Relaxed structures from a DFT study of these cases:
- a Ga vacancy with added H near the interface of amorphous HfO2 on amorphous InGaZnO4
- a Ga vacancy near the interface of amorphous HfO2 on amorphous InGaZnO4

They can include metastable forms and reference structures, such as a clean host or a free molecule. Learned potentials proposed many of the starting structures, and made any amorphous part.

A periodic cell (Ga19Hf40In20O160Zn20, charge +4, net moment 1 μB), relaxed in r2SCAN:
259
Lattice="11 0 0 0 11 0 0 0 26.3517" pbc="T T T"
O 8.013 1.197 0.029
O 6.117 8.517 0.14
In 1.753 9.418 0.304
O 4.431 5.843 0.389
O 5.279 0.216 0.479
Ga 0.797 4.426 0.689
O 10.28 5.629 0.722
O 3.479 8.372 0.68
In 9.678 2.127 0.989
Zn 5.251 2.164 1.036
O 0.187 7.983 1.192
O 7.697 9.909 1.512
O 7.155 5.468 1.637
Zn 6.926 7.507 1.607
In 4.921 9.684 1.833
In 1.901 1.118 1.92
O 0.696 2.881 1.935
O 0.776 10.324 1.931
O 1.783 5.462 1.953
In 9.701 9.535 1.958
Zn 7.315 0.706 2.084
Ga 8.992 5.553 2.114
In 3.64 6.65 2.148
O 3.64 2.279 2.217
O 6.614 2.483 2.417
O 8.684 7.455 2.399
O 9.198 3.73 2.607
Ga 0.678 6.874 2.605
O 9.284 0.914 2.744
O 5.303 7.825 2.799
O 3.268 10.599 2.77
Zn 2.92 3.917 2.854
Zn 6.179 4.273 2.905
O 2.083 7.855 3.233
O 4.499 4.97 3.449
O 5.858 10.96 3.406
O 10.413 5.973 3.626
Ga 1.81 9.704 3.59
Zn 4.29 1.122 3.725
In 0.025 3.871 3.768
Zn 8.191 2.497 3.92
O 10.225 9.235 4.003
O 1.233 0.608 4.153
O 1.906 4.048 4.515
In 8.994 7.552 4.597
In 10.198 0.299 4.652
In 5.674 7.236 4.755
O 7.362 5.989 4.917
Ga 6.786 10.391 4.857
O 7.196 8.658 4.966
O 6.783 3.197 5.108
O 10.11 2.652 5.162
O 8.167 0.598 5.285
O 3.766 6.571 5.3
O 2.473 9.539 5.341
O 3.743 1.972 5.442
In 3.551 4.491 5.648
In 2.077 0.573 6.11
Ga 2.956 7.972 6.138
Zn 5.492 2.079 6.153
Ga 7.095 4.651 6.16
O 5.841 0.035 6.335
O 0.053 10.539 6.532
O 9.747 7.417 6.564
O 4.731 8.379 6.795
Ga 10.608 3.066 6.899
O 5.424 4.904 7.01
Zn 0.194 8.643 6.968
Ga 7.76 0.892 7.106
O 0.995 1.903 7.438
O 1.714 7.462 7.362
Ga 4.756 10.084 7.486
O 8.262 4.752 7.582
O 10.957 4.758 7.562
O 9.231 2.072 7.707
O 2.965 4.346 7.695
Ga 9.578 6.039 7.723
Zn 5.456 6.853 7.709
O 6.532 2.119 7.804
O 3.013 10.599 7.81
O 8.425 10.466 8.045
Zn 1.609 5.692 8.192
In 10.409 0.305 8.363
Zn 2.201 2.758 8.664
O 7.071 7.211 8.69
Ga 4.669 4.294 8.771
In 8.004 3.214 9.077
O 0.388 9.338 9.064
O 5.575 10.267 9.104
In 7.377 9.159 9.244
O 4.104 2.597 9.35
O 4.472 6.155 9.289
Ga 2.189 9.871 9.34
Zn 5.592 1.24 9.508
O 9.858 6.727 9.487
O 6.262 4.334 9.998
O 3.356 8.677 10.148
O 10.031 1.036 10.19
O 1.882 5.743 10.2
Ga 10.436 8.359 10.316
O 7.247 1.764 10.401
O 1.402 2.845 10.438
O 2.057 0.258 10.46
In 6.262 6.417 10.523
Ga 3.251 6.872 10.525
O 8.888 9.292 10.788
O 8.975 3.903 10.897
Ga 9.38 5.664 10.935
O 6.158 8.557 11.075
Ga 4.691 9.779 11.131
O 4.892 0.605 11.309
Zn 0.566 1.113 11.305
In 3.261 1.853 11.309
In 8.552 0.536 11.497
Ga 1.448 4.372 11.477
Zn 6.741 3.198 11.697
O 7.953 6.496 11.813
O 0.301 7.807 11.867
O 10.931 5.639 11.972
O 4.396 6.457 12.029
O 3.204 3.871 12.12
In 7.688 8.565 12.603
O 3.987 9.386 12.797
O 10.393 0.856 12.912
In 9.586 3.18 12.925
O 0.627 3.397 12.949
O 7.401 10.58 12.937
O 7.833 2.12 13.017
O 2.404 1.12 13.132
Ga 4.329 4.878 13.066
O 6.101 4.244 13.261
Zn 4.633 7.786 13.499
Hf 10.552 6.756 13.696
O 9.466 8.403 13.741
O 9.124 5.089 13.867
Zn 7.268 5.84 13.865
Zn 10.029 10.266 14.021
Zn 3.225 10.583 13.957
O 6.556 7.642 14.149
O 1.631 5.772 14.207
Hf 1.14 2 14.358
Hf 7.073 0.845 14.53
O 1.089 8.054 14.604
O 0.926 9.36 14.581
O 4.405 5.053 14.893
O 5.281 1.798 15.207
O 10.255 2.788 15.17
O 4.226 7.691 15.363
O 8.644 10.923 15.379
Hf 5.871 3.693 15.541
O 1.903 5.788 15.489
O 5.912 10.4 15.478
O 0.358 0.525 15.587
O 2.255 2.869 15.667
O 10.369 6.23 15.7
O 7.772 2.519 15.766
O 2.954 10.78 15.829
Hf 9.343 4.472 15.923
O 7.269 5.201 15.905
Hf 5.94 8.496 16.137
Hf 9.593 1.286 16.46
Hf 3.848 6.122 16.585
Hf 4.641 0.454 16.799
Hf 1.177 10.006 16.771
O 7.741 8.051 16.888
O 4.708 4.058 17.167
O 0.251 4.26 17.229
O 10.858 8.395 17.173
Hf 0.659 6.515 17.278
O 2.443 7.735 17.266
Hf 2.172 3.352 17.538
O 5.409 6.931 17.503
O 4.899 9.596 17.719
O 8.888 4.827 17.806
O 10.454 10.788 17.754
Hf 7.312 6.088 17.979
O 5.995 1.3 18.104
O 3.556 1.894 18.128
O 2.418 5.349 18.109
Hf 9.098 8.955 18.154
O 9.441 2.141 18.254
O 2.297 10.396 18.338
O 8.057 10.61 18.667
O 1.155 2.256 18.848
Hf 3.447 8.605 18.927
Hf 5.359 3.138 19.085
Hf 10.327 3.855 19.128
O 6.359 4.867 19.123
O 10.91 6.145 19.138
O 8.395 7.288 19.202
Hf 9.875 0.588 19.654
O 1.602 8.123 19.741
Hf 2.695 0.902 19.77
Hf 6.641 0.483 19.958
O 3.84 6.882 20.028
O 10.017 9.259 19.977
O 7.034 2.502 20.194
O 8.947 4.757 20.338
Hf 1.749 6.11 20.272
O 4.717 1.397 20.41
O 3.512 9.97 20.478
O 0.743 0.245 20.601
O 0.807 4.279 20.633
O 10.001 2.38 20.677
O 4.346 3.941 20.664
Hf 9.447 6.627 20.869
O 8.396 0.345 21.069
Hf 0.689 9.274 21.165
O 2.455 2.092 21.446
O 6.197 10.026 21.428
Hf 7.779 3.716 21.668
Hf 4.611 5.77 21.679
O 0.273 7.111 21.677
O 8.171 7.865 21.843
Hf 0.588 2.546 21.879
O 6.58 5.347 22.029
O 2.55 5.99 22.096
Hf 4.303 2.46 22.323
Hf 4.322 9.479 22.333
Hf 8.082 9.807 22.397
O 2.234 8.852 22.534
O 8.965 5.544 22.707
O 5.115 7.548 22.728
O 10.224 9.569 22.652
O 6.348 2.599 22.844
O 4.2 0.402 22.881
O 8.959 2.925 23.155
O 4.224 4.38 23.184
O 0.645 0.983 23.448
Hf 7.308 6.801 23.438
O 0.582 3.604 23.549
Hf 1.601 7.133 23.463
O 8.627 0.165 24.015
O 7.237 8.854 24.048
O 3.344 2.256 24.326
Hf 9.753 4.533 24.333
Hf 10.515 10.541 24.439
Hf 7.534 2.054 24.462
O 0.15 6.164 24.531
O 4.114 9.416 24.516
O 6.227 0.468 24.584
O 3.031 6.505 24.675
O 5.908 6.048 24.77
O 0.719 8.749 24.924
Hf 4.232 0.41 24.952
Hf 1.274 2.16 25.005
O 8.579 6.508 25.059
Hf 3.954 4.468 25.177
O 8.132 3.816 25.354
Hf 4.64 7.57 25.36
O 5.472 3.277 25.832
Hf 10.2 7.38 25.825
Hf 7.353 10.136 25.779
O 10.695 3.347 25.88
O 9.353 9.328 25.879
O 10.944 0.828 25.983
O 2.227 3.837 26.013
O 2.473 0.478 26.145
Zn 6.739 4.881 26.184

A periodic cell (Ga19HHf40In20O160Zn20, charge -2), relaxed in r2SCAN:
260
Lattice="11 0 0 0 11 0 0 0 26.3517" pbc="T T T"
O 7.887 1.065 0.048
O 6.056 8.397 0.106
In 1.731 9.315 0.234
O 5.202 0.091 0.448
O 4.386 5.704 0.434
Ga 0.861 4.349 0.705
O 3.443 8.263 0.664
In 9.554 2.148 0.898
O 10.368 5.596 0.877
Zn 5.246 2.032 0.989
O 0.206 7.963 1.125
O 7.625 9.793 1.526
Zn 6.97 7.473 1.585
O 7.175 5.409 1.694
In 4.872 9.565 1.799
O 0.749 10.298 1.843
In 1.88 1.058 1.878
In 9.694 9.559 1.86
O 0.739 2.847 1.965
O 1.839 5.376 1.976
Zn 7.28 0.612 2.064
O 3.657 2.174 2.171
Ga 8.992 5.513 2.227
In 3.647 6.598 2.204
O 6.627 2.423 2.348
O 8.774 7.451 2.296
Ga 0.657 6.782 2.483
O 9.27 0.855 2.648
O 9.223 3.664 2.639
O 3.221 10.482 2.749
O 5.361 7.75 2.786
Zn 2.962 3.786 2.894
Zn 6.208 4.199 2.953
O 1.996 7.843 3.121
O 5.846 10.863 3.383
O 4.508 4.89 3.47
O 10.459 5.934 3.633
Ga 1.681 9.646 3.552
Zn 4.237 0.952 3.689
In 0.097 3.841 3.784
Zn 8.18 2.433 3.869
O 10.3 9.285 3.913
O 1.227 0.636 4.074
O 7.648 5.986 4.53
In 9.115 7.599 4.527
In 10.211 0.338 4.613
O 1.986 4.007 4.563
In 5.771 7.192 4.771
Ga 6.839 10.384 4.828
O 3.655 6.825 4.947
O 6.765 3.276 4.994
O 7.281 8.655 4.968
O 8.18 0.673 5.216
O 10.185 2.616 5.173
O 2.268 9.539 5.343
O 3.745 1.764 5.36
In 3.617 4.82 5.57
Ga 7.247 4.803 5.891
In 2.05 0.613 6.078
Zn 5.427 2.161 6.07
Ga 2.987 8.051 6.103
O 5.966 0.093 6.3
O 5.622 5.597 6.317
O 9.866 7.5 6.478
O 0.019 10.667 6.499
O 4.766 8.456 6.708
Ga 10.63 3.066 6.921
Zn 0.292 8.741 7.001
Ga 7.735 0.961 7.087
O 0.061 4.785 7.347
O 8.309 4.852 7.385
O 1.798 7.471 7.356
Ga 4.9 10.129 7.467
O 1.002 1.931 7.57
O 3.233 4.531 7.577
Ga 9.706 6.09 7.623
O 6.475 2.244 7.686
O 9.196 2.161 7.737
Zn 5.548 6.954 7.74
O 3.176 10.742 7.7
O 8.488 10.555 8.002
Zn 1.674 5.655 8.133
In 10.408 0.411 8.421
O 7.186 7.264 8.685
In 7.801 3.443 8.946
O 0.609 9.608 8.919
O 5.796 10.419 9.012
Zn 2.023 2.3 9.149
Ga 4.16 4.535 9.274
O 4.5 6.448 9.264
O 10.21 6.667 9.281
In 7.57 9.188 9.255
Ga 2.414 10.064 9.265
Zn 5.504 1.378 9.468
O 3.945 2.673 9.532
O 6.09 4.469 10.014
O 3.647 8.937 10.007
O 2.424 5.323 10.069
O 2.158 0.544 10.258
O 7.189 1.928 10.286
O 10.085 0.985 10.361
Ga 3.134 7.137 10.514
Ga 0.043 8.843 10.546
O 9.015 3.991 10.594
In 6.332 6.572 10.568
Ga 9.636 5.726 10.707
O 9.182 9.136 10.656
O 1.333 2.79 10.928
O 1.422 7.684 11.018
O 6.444 8.737 11.088
Ga 4.901 9.828 11.157
O 5.013 0.652 11.298
In 8.394 0.67 11.437
Zn 0.613 0.704 11.595
In 3.363 1.845 11.586
Ga 1.693 4.43 11.631
O 8.202 6.469 11.628
Zn 6.768 3.33 11.706
O 0 5.274 11.921
O 4.529 6.731 11.884
O 3.488 3.925 12.145
O 0.384 9.85 12.064
H 10.545 7.098 12.45
In 9.843 3.279 12.475
In 8.398 8.571 12.562
O 4.166 9.386 12.814
O 7.951 2.212 12.883
Ga 4.453 5.224 12.914
Zn 1.355 8.503 13.001
O 7.719 10.543 12.998
O 10.775 1.602 13.146
O 6.201 4.546 13.143
O 2.648 0.989 13.346
O 10.321 7.473 13.316
Zn 5.439 8.186 13.495
O 1.196 3.906 13.606
O 2.049 6.662 13.581
Zn 7.818 5.818 13.694
O 7.161 7.612 13.865
O 9.414 4.647 14.009
Hf 0.357 5.659 14.198
Zn 3.324 10.336 14.229
Hf 1.328 2.021 14.453
Hf 7.387 0.911 14.618
O 4.312 5.518 14.75
O 1.916 8.867 14.883
O 5.616 2.266 15.047
Hf 5.745 4.234 15.372
Hf 3.02 7.112 15.358
O 4.717 8.223 15.357
O 8.753 10.851 15.523
O 0.687 0.368 15.627
O 8.397 2.408 15.659
O 7.381 5.253 15.701
O 5.986 10.842 15.729
O 2.817 2.583 15.843
O 0.011 2.829 15.888
O 1.717 5.565 15.927
O 10.273 6.022 15.918
O 3.339 10.744 16.127
Hf 9.225 4.24 16.175
Hf 9.927 1.088 16.472
Hf 4.491 1.302 16.509
Hf 1.287 9.756 16.712
Hf 5.841 9.07 16.794
O 7.51 8.053 16.924
O 2.399 7.808 17.218
O 10.806 8.255 17.158
O 5.405 4.273 17.313
Hf 1.752 3.358 17.449
Hf 0.614 6.413 17.48
O 10.896 4.34 17.661
O 10.421 10.591 17.834
O 5.088 7.41 17.912
O 5.83 1.472 18.041
O 8.325 4.606 17.96
Hf 6.757 6.102 18.095
Hf 9.036 8.766 18.12
O 9.333 1.983 18.253
O 3.462 2.303 18.266
O 2.221 10.251 18.386
O 2.124 5.121 18.602
O 5.091 9.914 18.563
O 7.918 10.388 18.589
O 1.029 2.01 18.697
Hf 3.529 8.498 19.013
Hf 5.211 3.229 19.13
O 8.12 7.169 19.172
Hf 9.814 3.781 19.279
O 10.599 6.113 19.331
Hf 9.637 0.457 19.599
Hf 6.29 0.255 19.745
Hf 2.537 0.859 19.665
O 5.839 5.294 19.671
O 1.662 7.759 19.731
O 9.967 8.862 19.988
O 6.832 2.51 20.156
O 4.54 1.279 20.379
Hf 1.384 5.74 20.391
O 8.638 4.793 20.541
O 0.466 0.173 20.61
O 2.973 9.928 20.637
O 9.655 2.222 20.742
O 4.267 7.601 20.665
O 4.156 3.837 20.781
O 0.407 4.027 20.754
O 8.1 0.178 20.929
Hf 9.259 6.717 20.885
Hf 0.782 9.123 21.035
O 2.253 1.986 21.396
O 5.974 9.927 21.459
Hf 4.682 5.72 21.563
Hf 7.543 3.542 21.712
O 0.154 7.012 21.774
Hf 0.353 2.228 21.851
O 7.888 7.829 21.853
O 2.559 5.933 21.997
Hf 4.17 9.225 22.247
Hf 4.117 2.335 22.302
O 6.513 5.206 22.27
Hf 7.891 9.781 22.383
O 2.065 8.69 22.617
O 10.064 9.539 22.578
O 4.021 0.228 22.84
O 6.159 2.426 22.868
O 8.949 5.647 22.872
O 5.084 7.386 23.095
O 8.722 2.883 23.235
O 4.153 4.286 23.202
O 0.598 0.806 23.448
Hf 1.523 6.959 23.444
O 0.399 3.385 23.514
Hf 7.246 6.724 23.555
O 8.515 0.119 24.011
O 7.253 8.767 24.116
O 3.256 2.127 24.294
Hf 9.684 4.419 24.328
Hf 10.396 10.41 24.369
O 3.961 9.269 24.512
O 6.122 0.31 24.55
Hf 7.317 1.994 24.554
O 0.093 6.014 24.609
O 2.948 6.334 24.706
Hf 4.124 0.247 24.859
O 5.888 5.832 24.878
O 0.606 8.626 24.892
Hf 1.192 2.065 24.985
Hf 3.992 4.343 25.163
O 8.473 6.377 25.268
Hf 4.578 7.412 25.303
O 8.215 3.625 25.571
O 5.56 3.065 25.72
Hf 7.267 10.03 25.781
O 10.799 0.804 25.922
O 10.727 3.34 25.916
Hf 10.148 7.27 25.869
O 9.299 9.258 25.911
O 2.244 3.695 25.997
O 2.38 0.383 26.099
Zn 6.823 4.814 26.249

A periodic cell (Ga19HHf40In20O160Zn20, charge -2), relaxed in r2SCAN:
260
Lattice="11 0 0 0 11 0 0 0 26.3517" pbc="T T T"
O 7.886 1.066 0.058
O 6.059 8.406 0.107
In 1.731 9.321 0.231
O 4.388 5.719 0.44
O 5.192 0.1 0.466
Ga 0.872 4.35 0.709
O 3.444 8.274 0.673
In 9.553 2.158 0.898
O 10.385 5.611 0.897
Zn 5.247 2.039 1
O 0.209 7.977 1.121
O 7.636 9.794 1.531
Zn 6.993 7.512 1.593
O 7.191 5.433 1.702
In 4.85 9.577 1.815
O 0.752 10.306 1.848
In 1.89 1.055 1.901
In 9.702 9.568 1.866
O 0.755 2.855 1.979
O 1.854 5.377 1.975
Zn 7.28 0.615 2.063
O 3.664 2.166 2.194
In 3.655 6.609 2.218
Ga 9.003 5.529 2.252
O 8.792 7.471 2.322
O 6.633 2.433 2.363
Ga 0.661 6.777 2.464
O 9.232 3.674 2.65
O 9.273 0.864 2.653
O 5.378 7.764 2.784
O 3.207 10.464 2.82
Zn 2.958 3.786 2.895
Zn 6.218 4.218 2.944
O 1.99 7.84 3.12
O 5.853 10.872 3.388
O 4.515 4.885 3.458
O 10.476 5.945 3.644
Ga 1.62 9.631 3.574
Zn 4.238 0.948 3.719
In 0.11 3.854 3.796
Zn 8.16 2.465 3.87
O 10.347 9.311 3.926
O 1.224 0.663 4.089
In 10.205 0.391 4.617
O 2.001 4.034 4.576
O 7.697 6.008 4.551
In 9.158 7.617 4.552
In 5.816 7.22 4.76
Ga 6.852 10.414 4.837
O 3.691 6.842 4.915
O 6.774 3.318 5.022
O 7.322 8.689 4.97
O 8.18 0.72 5.223
O 10.196 2.693 5.228
O 3.747 1.76 5.386
O 2.107 9.48 5.404
In 3.666 4.835 5.546
Ga 7.293 4.835 5.924
In 2.02 0.653 6.092
Zn 5.427 2.2 6.092
Ga 3.005 8.039 6.089
O 5.966 0.131 6.297
O 5.659 5.639 6.302
O 9.923 7.531 6.504
O 10.986 10.748 6.505
O 4.779 8.495 6.663
Zn 0.382 8.793 6.899
Ga 10.632 3.141 6.98
Ga 7.738 1.006 7.097
O 8.341 4.908 7.437
O 1.853 7.439 7.367
Ga 4.87 10.169 7.434
O 3.303 4.488 7.55
O 0.043 4.842 7.55
O 1.008 1.986 7.582
O 6.485 2.284 7.704
Ga 9.703 6.196 7.728
Zn 5.603 7.01 7.703
O 3.127 10.707 7.681
O 9.199 2.201 7.765
O 8.459 10.598 8.03
Zn 1.771 5.623 8.114
In 10.393 0.434 8.438
O 7.232 7.298 8.659
O 0.571 9.575 8.863
In 7.837 3.455 8.993
O 5.734 10.431 8.995
Zn 2.041 2.307 9.156
Ga 4.232 4.502 9.248
O 4.55 6.444 9.191
In 7.511 9.23 9.277
Ga 2.362 10.036 9.26
O 10.09 6.877 9.421
Zn 5.522 1.373 9.484
O 3.97 2.653 9.547
O 6.117 4.468 10.008
O 2.537 5.246 10.085
O 3.565 8.915 10.058
O 2.163 0.538 10.226
O 7.215 1.911 10.307
O 10.085 1.019 10.378
Ga 10.88 8.689 10.377
In 6.358 6.585 10.547
Ga 3.245 7.076 10.456
O 9.077 4.017 10.645
O 1.388 7.485 10.716
O 9.091 9.264 10.709
Ga 9.62 5.77 10.825
O 1.328 2.758 10.93
O 6.369 8.72 11.046
H 0.973 6.668 11.084
Ga 4.857 9.808 11.174
O 5.024 0.631 11.312
In 8.394 0.564 11.433
Zn 0.618 0.613 11.568
In 3.364 1.804 11.589
Zn 6.775 3.257 11.747
Ga 1.722 4.36 11.673
O 8.16 6.487 11.667
O 0.157 5.456 11.807
O 4.547 6.678 11.833
O 0.513 9.701 11.805
O 3.476 3.849 12.25
In 9.873 3.169 12.482
In 8.549 8.524 12.705
O 7.974 2.133 12.884
Ga 4.46 5.204 12.894
O 4.198 9.383 12.852
O 7.737 10.477 13.041
O 10.792 1.473 13.143
O 6.189 4.497 13.132
Zn 1.034 8.534 13.162
O 2.621 0.957 13.34
O 10.304 7.534 13.377
O 1.044 3.901 13.527
O 2.037 6.724 13.489
Zn 5.513 8.268 13.54
Zn 7.768 5.787 13.672
O 9.402 4.645 13.901
O 7.171 7.594 13.906
Hf 0.235 5.811 14.066
Zn 3.292 10.316 14.231
Hf 1.323 2.037 14.439
Hf 7.401 0.87 14.628
O 4.302 5.527 14.724
O 1.872 8.898 14.885
O 5.621 2.25 15.053
Hf 2.987 7.123 15.283
Hf 5.709 4.219 15.371
O 4.699 8.222 15.376
O 8.762 10.815 15.55
O 0.701 0.373 15.635
O 8.424 2.378 15.635
O 7.372 5.194 15.655
O 5.989 10.826 15.745
O 2.821 2.592 15.822
O 1.666 5.632 15.833
O 0.013 2.814 15.875
O 10.221 6.011 15.877
Hf 9.226 4.234 16.135
O 3.334 10.738 16.133
Hf 9.936 1.077 16.472
Hf 4.495 1.283 16.509
Hf 1.28 9.754 16.733
Hf 5.833 9.052 16.803
O 7.503 8.031 16.933
O 10.791 8.245 17.145
O 2.393 7.813 17.193
O 5.405 4.274 17.319
Hf 1.743 3.335 17.44
Hf 0.599 6.4 17.416
O 10.893 4.334 17.631
O 10.431 10.582 17.845
O 8.331 4.604 17.929
O 5.091 7.401 17.936
O 5.832 1.466 18.045
Hf 6.753 6.096 18.105
Hf 9.033 8.757 18.119
O 9.335 1.976 18.25
O 3.46 2.29 18.257
O 2.226 10.245 18.399
O 2.115 5.114 18.555
O 5.088 9.91 18.57
O 7.921 10.382 18.595
O 1.027 1.998 18.693
Hf 3.526 8.489 19.007
Hf 5.208 3.221 19.13
O 8.118 7.164 19.178
Hf 9.812 3.785 19.259
O 10.6 6.105 19.311
Hf 9.637 0.457 19.601
Hf 6.291 0.248 19.745
Hf 2.541 0.851 19.672
O 5.84 5.287 19.68
O 1.669 7.76 19.731
O 9.97 8.848 19.988
O 6.83 2.508 20.159
O 4.54 1.276 20.38
Hf 1.386 5.74 20.355
O 8.636 4.79 20.527
O 0.464 0.173 20.614
O 2.972 9.926 20.646
O 9.652 2.228 20.739
O 0.413 4.024 20.735
O 4.265 7.597 20.669
O 4.153 3.832 20.78
O 8.102 0.177 20.932
Hf 9.266 6.713 20.876
Hf 0.785 9.118 21.035
O 2.254 1.984 21.399
O 5.977 9.921 21.461
Hf 4.682 5.716 21.563
Hf 7.552 3.54 21.711
Hf 0.353 2.235 21.846
O 0.158 7.005 21.764
O 7.897 7.824 21.855
O 2.555 5.917 21.978
Hf 4.172 9.222 22.248
Hf 4.119 2.332 22.305
O 6.516 5.201 22.272
Hf 7.896 9.776 22.383
O 2.068 8.677 22.618
O 10.065 9.539 22.579
O 4.027 0.226 22.844
O 6.162 2.425 22.872
O 8.951 5.636 22.867
O 5.089 7.383 23.098
O 8.723 2.881 23.242
O 4.156 4.284 23.206
Hf 1.531 6.941 23.427
O 0.598 0.81 23.45
O 0.4 3.389 23.513
Hf 7.248 6.721 23.55
O 8.511 0.118 24.015
O 7.256 8.764 24.117
O 3.256 2.122 24.295
Hf 9.688 4.42 24.328
Hf 10.397 10.413 24.367
O 3.959 9.269 24.517
O 6.121 0.312 24.566
Hf 7.315 1.996 24.559
O 0.099 6.014 24.608
O 2.956 6.333 24.701
Hf 4.123 0.246 24.864
O 5.893 5.833 24.884
O 0.606 8.633 24.891
Hf 1.194 2.067 24.987
Hf 4.002 4.35 25.168
O 8.483 6.371 25.267
Hf 4.582 7.415 25.31
O 8.223 3.622 25.583
O 5.565 3.07 25.731
Hf 7.273 10.028 25.783
O 10.796 0.811 25.922
O 10.735 3.349 25.924
Hf 10.156 7.276 25.864
O 9.3 9.258 25.91
O 2.255 3.695 26.001
O 2.382 0.387 26.112
Zn 6.846 4.832 26.254
